Simulation summary

At the r²SCAN level, Al₃Si₂ (P4₁32, no. 213) shows a formation energy per atom of 0.3 eV per atom.
At the r2SCAN+U+rVV10 level, a brannerite-type copper metavanadate(201) slab (C2/m, no. 12) shows a valence band maximum below the vacuum level of 8.4 eV.